Computed values

Crystal & Space group & System & Functional & Remark & Result \\
\hline
TiMoSe$_{4}$ & Pmma & two-dimensional crystal, 2L & LDA & - & N(E) within ~0.2 eV of E$_{F}$ 0.567 states/eV per atom \\
ε-Ag3Sn & Pmmn & - & PBE+D3(BJ) & - & N(E) within ~0.2 eV of E$_{F}$ 0.268 states/eV per atom \\
Sr2CuO3 & Immm & (001) surface, 19.0 Å film & PBE & doubtful & N(E) within ~0.2 eV of E$_{F}$ 0.119 states/eV per atom \\
TaW$_{3}$(110) slab & Fm$\bar{3}$m & t$_{film}$ = 4.5 Å & LDA & doubtful & N(E) within ~0.2 eV of E$_{F}$ 0.903 states/eV per atom \\
Al & - & (0001) film, about 12 Å thick, with Cu for the outermost Al & PBEsol & doubtful & N(E) within ~0.2 eV of E$_{F}$ 0.332 states/eV per atom \\
RhPd(110) slab & P4/mmm & t$_{film}$ = 7.7 Å & PBE & - & N(E) within ~0.2 eV of E$_{F}$ 1.862 states/eV per atom \\
MnSb & P63/mmc & (11-20) surface, 8.0 Å film & PBE & - & N(E) within ~0.2 eV of E$_{F}$ 0.589 states/eV per atom; spin polarization P close to the Fermi level 2.56 %; largest single-site spin moment (m$_{max}$) 3.596 μB \\
MoSi2-type Au$_{2}$Al(001) slab & - & t$_{film}$ = 4.4 Å & PBEsol & - & N(E) within ~0.2 eV of E$_{F}$ 0.432 states/eV per atom \\
Cu3Ga & P63/mmc & (0001) surface, 8.5 Å film & PW91 & - & N(E) within ~0.2 eV of E$_{F}$ 0.365 states/eV per atom \\
orthorhombic TaNi$_{3}$(100) slab & - & t$_{film}$ = 6.4 Å & PBEsol & - & N(E) within ~0.2 eV of E$_{F}$ 0.458 states/eV per atom \\
NaCl-type indium monophosphide(110) slab & - & t$_{film}$ = 7.8 Å & rev-vdW-DF2 & - & N(E) within ~0.2 eV of E$_{F}$ 0.374 states/eV per atom \\
1T-TaS2 & P-3m1 & sheet, 3 layers & rev-vdW-DF2 & - & N(E) within ~0.2 eV of E$_{F}$ 0.493 states/eV per atom \\
TaVC$_{2}$(110) slab & P4/mmm & t$_{film}$ = 4.3 Å & WC & - & N(E) within ~0.2 eV of E$_{F}$ 0.470 states/eV per atom \\
Ni2SiGe & Pmc21 & (010) surface, 11.5 Å film & PBE & - & N(E) within ~0.2 eV of E$_{F}$ 0.514 states/eV per atom \\
Au3Bi & Pmmn & (100) surface, 4.6 Å film & PBE+D4 & doubtful & N(E) within ~0.2 eV of E$_{F}$ 0.309 states/eV per atom \\
In3TeSeS & P3m1 & (11-20) surface, 4.1 Å film & PBEsol & - & N(E) within ~0.2 eV of E$_{F}$ 0.268 states/eV per atom \\